{"formula": "cubic Mg3PCl3", "sg": "Pm-3m", "xc": "PET-OMat-S (machine-learned potential)", "energy of formation [eV/atom]": -1.49}